Ba₂InSn₃ in Fmmm by r2SCAN meta-GGA => E_f -0.61 eV per atom
NbFeRhIr in I-4m2 by r2SCAN meta-GGA => E_f -0.43 eV per atom
RbPbTaS₄ in P2₁/m by r2SCAN+rVV10 => E_f -1.12 eV per atom
TeOF₂ in Pnna by r2SCAN+rVV10 => E_f -1.75 eV per atom